{"formula": "pristine Ti(0001) surface", "case": "etch step NF3(g) → 3 F (each on 3 Ti) + N (on 3 Ti) (NF3 breaking its N-F bond), 1.19 nm² cell", "xc": "transition-state theory on RPBE//r²SCAN+rVV10", "remark": "not checked against measurements; its electronic state is in doubt; r2SCAN+rVV10's magnetism here may be an artefact", "lg(r/s⁻¹) per free surface site at 600 °C, starting from the gas at a pressure of 1 Torr": 2.1}
{"formula": "gas-phase dissociative electron attachment e⁻ + RhMeF2 → RhMeF + F⁻", "xc": "ωB97M-V//ωB97X-D3(BJ)", "remark": "not checked against measurements", "thermochemical threshold at 0 K [eV]": 0.61}
{"formula": "Si(111), with one H on each top Si atom", "case": "etch step H(g) → H (on the site's own Si), with the surface's Si-Si (the named bond) parted, which frees SiH2(OH)2 (the first reaction of H• near the Si-Si back bond of (*Si)SiH(OH)2), 1.15 nm² cell", "xc": "r²SCAN+rVV10", "remark": "this method missed its lab check on barriers; another bond may react more easily; semilocal DFT tends to lower or remove radicals' barriers", "activation energy Ea, referenced to the adsorbed state [eV]": 0.08, "transition-state energy relative to the separated reactants [eV]": 0.01, "overall barrier (largest rise from any state to a later one) [eV]": 0.08}
{"formula": "gaseous nPr", "case": "name: propyl radical", "xc": "r²SCAN-D4//ωB97X-D3(BJ)", "remark": "not checked against measurements; the ion is at best metastable", "vertical photodetachment energy of the anion [eV]": 0.13}
{"formula": "Mo(CO)6 on the (110) surface of molybdenum precovered with 4.6 CO species per nm²", "case": "1.75 nm² cell", "xc": "rev-vdW-DF2", "remark": "this method missed its lab check on clean surfaces", "E_ads (negative if bound) [eV]": -4.41, "change in adsorption energy relative to the clean surface (positive = weaker binding) [eV]": 0.28}
{"formula": "1T-HfS2", "sg": "P-3m1", "case": "interstitial P", "xc": "DD-RSH-CAM", "remark": "a lower state may be missing; the guest may have taken a host atom's site; a further charge may be stable; this method missed its lab check", "q_max (stable charge states) [e]": 3}
{"formula": "cod adsorbed on Cu(111)", "case": "cod: 1,5-cyclooctadiene", "xc": "rev-vdW-DF2", "remark": "this method missed its lab check", "E_ads (negative if bound) [eV]": -0.71, "reaction energy of formation from gaseous CH4 and gaseous H2 [eV]": 7.48}
{"formula": "wurtzite GaN", "sg": "P63mc", "case": "interstitial N next to interstitial N, charge +1, spin 1/2, about C1 symmetry, nucleus: Ga with 4 N at 1.91 to 1.96 Å, 2.45 Å from the atom with the most spin", "xc": "DD-PBE0 on HSE06 geometries", "nuclear quadrupole coupling constant (NQCC) of gallium-69 [MHz]": 20.8, "∫(ρ↑ − ρ↓) dV over the atom's Voronoi cell [electrons]": 0.009}
{"formula": "TiO2 in its rutile form", "case": "(101) film strained 25% of the way to the lattice of IrO2, space group P21/c, the ideal rutile cell's axes", "xc": "LDA", "remark": "the same calculation in PBEsol on the r2SCAN+rVV10 structure missed its lab check", "high-frequency dielectric constant along a": 7.49, "electronic dielectric constant ε∞ along b": 7.42, "optical permittivity ε∞ along c": 8.86}
{"formula": "non-crystalline In–Ga–Zn oxide with [In]:[Ga]:[Zn] = 5:1:6", "case": "Ga atom (neighbours O at 1.86, 1.86 and 1.87 Å; H at 1.59 Å; nearest metal In at 3.06 Å; 1.59 Å from the defect) at an O vacancy holding one H (charge -1; as H on metal; the missing O was bonded to 1 In, 1 Ga and 1 Zn; nearest metals Ga at 1.6 Å, In at 2.2 Å, Zn at 2.9 Å, In at 3.3 Å and In at 3.5 Å)", "xc": "r²SCAN", "remark": "not checked against measurements; a learned potential made the glass; it may ionize in a larger cell; metals trap two of the electrons, and in HSE06 such forms are almost never as stable as charge +1; without the cell's charged background, about 0.2 eV higher per unit of positive charge; with the core hole its sign may differ", "initial-state gallium 1s core-electron binding energy minus its mean value in the film without defects [eV]": 0.24, "ΔEB(Ga 1s, initial state) with respect to the same site in the defect-free cell [eV]": 0.43}
{"formula": "aqueous cleavage of the Ti-N bond of Ti(OH)3-NH2 (a cluster model of the oxidised surface of a nitride of Ti) by HO2⁻ (keeping its O-O bond)", "case": "3 further explicit waters, etchant at 1 mol/L, a path on which the metal first binds the new group", "xc": "LC-ωPBE-D3(BJ)/SMD//B3LYP-D4", "remark": "this method missed its lab check; the metal has fewer neighbors than in many solids, so may react far more easily than its film; the metal may hold too few waters; ωB97M-V's barriers on metals are below measured ones", "ΔG‡(25 °C, largest rise from reactants or any earlier minimum) [kJ mol⁻¹]": 43.3, "log₁₀(k_TST/s⁻¹) per bond (25 °C, [etchant] = 1 M)": 5.2}
{"formula": "single ruthenium adatom on Co(0001) whose surface layer is a quarter Al", "xc": "RPBE", "remark": "the added element's arrangement is assumed", "shortest distance to an Co atom at the most stable adsorption site [Å]": 2.38, "adsorption height at the most stable site, measured from the clean surface's topmost atom [Å]": 1.52, "q_Bader at the most stable adsorption site [e]": -0.17, "absolute value of the Hirshfeld-projected spin moment on the adatom, most stable site [Bohr magnetons]": 2.13}